Calculated properties

| Formula | Symmetry | System | Theory | Remark | Result | measured |
|---|---|---|---|---|---|---|
| Mg3Be2SSe4 | I-4m2 | - | PET-MAD-S 1.6 (machine-learned potential) | - | volume 21.7 Å³/atom | - |
| Ti2MoPt | P4/mmm | - | optB88-vdW | - | calculated band gap 0.00 eV | - |
| PtSnS2Te2 | Imm2 | +1% [010] uniaxial strain | WC | - | calculated band gap 0.00 eV | - |
| Au2Pd6Cr | C2/m | - | MACE-MPA-0 (machine-learned potential) | not the ground state | formation energy -0.06 eV/atom | - |
| ZrAgGe | I4/mmm | - | PET-OMat-S (machine-learned potential) | - | lowest optical phonon at the zone centre (negative if imaginary) 76.05 cm⁻¹ | - |
| Si3H12AlN | R3m | - | r2SCAN+rVV10 | - | formation energy -0.09 eV/atom | - |
| YInPo2 | R-3m | - | PET-MAD-S 1.6 (machine-learned potential) | - | volume 36.5 Å³/atom | - |
| Sn2Ti2S5Se3 | P3m1 | - | rev-vdW-DF2 | - | volume 22.3 Å³/atom | - |
| MoPt7 | I4/mmm | - | OFR2 | - | density of states within about 0.2 eV of the Fermi level 1.210 states/eV per atom | - |
| Au4V | C2/m | under biaxial strain of -1.6% in the (001) plane | DFT-HSE06 | - | net magnetic moment 0.00 μB/atom | unstrained Au4V (Ni4Mo type, I4/m): saturation moment per atom = 0.184 μB |
| Ni4PdAuFe2 | P4/mmm | - | PBEsol+SOC | - | density of states within about 0.2 eV of the Fermi level 0.997 states/eV per atom; largest spin moment on one atom 3.012 μB; largest orbital moment on one atom, in size 0.064 μB | - |
| ScAuAl | P-62c | -0.8% biaxial strain in the (10-10) plane | DFT-PBEsol | - | volume 18.0 Å³/atom | - |
| C6H11AuCl2S3 | P2_12_12_1 | +2% [001] uniaxial strain | HSE06+D3 | - | longest distance from H to its first shell of neighbours 1.095 Å | - |
| C8H7BrO2 | P-1 | at a pressure of 6 GPa | GAM | - | mean electron effective mass 4.70 m_e | - |
| Au2Cs4PSb | Amm2 | - | HSEsol | - | volume 37.3 Å³/atom | - |
| HgAg2SiSTe3 | Cm | - | DFT-r2SCAN | - | bulk modulus 32 GPa | - |
| Sb2STe2 | P2/m | +2% [010] uniaxial strain | B3PW91 | - | onset of strong absorption (10 per μm) 1.464 eV; reflectance at 589 nm 60.50 %; refractive index at 589 nm 6.273; extinction coefficient at 589 nm 3.259; refractive index at 193 nm 1.006; extinction coefficient at 193 nm 1.823 | - |
| Sn6Ag2AuPd | P2 | - | DFT-PBEsol | - | reflectance at 589 nm 77.63 %; refractive index at 589 nm 2.087; extinction coefficient at 589 nm 5.272; refractive index at 193 nm 0.662; extinction coefficient at 193 nm 1.943 | - |
| Au2Ag4Pd3Mn2 | C2/m | antiferromagnetic order between adjacent (001) planes | r2SCAN+rVV10 | - | net magnetic moment 0.00 μB/atom | - |
| Cu2Ni5Ru | P-6m2 | - | PET-OMat-S (machine-learned potential) | - | lowest optical phonon at the zone centre (negative if imaginary) 46.31 cm⁻¹ | - |
| Zr3CuN | Cmcm | - | DFT (LDA) | - | density of states within about 0.2 eV of the Fermi level 0.689 states/eV per atom | - |
| Al3Fe3Si | R-3m | - | DFT-PBEsol | without LO-TO splitting | highest zone-center phonon frequency 463 cm-1 | - |
| In3RbI4 | Cmmm | - | SevenNet-0 (machine-learned potential) | - | volume 47.6 Å³/atom | - |
| Lu3CuO6 | P-1 | -1.5% uniaxial strain along [010] | MACE-MPA-0 (machine-learned potential) | - | energy relative to the unstrained cell 2.339 meV/atom; uniaxial stress, positive in tension -4.037 GPa | - |